Computed values

According to PBEsol, ditantalum silicide (space group I4/mcm) (at 16 GPa) has a volume of 15 Å³/atom. According to PW91, Ti3 W1 (space group P4/mmm) has a volume of 17 Å³/atom.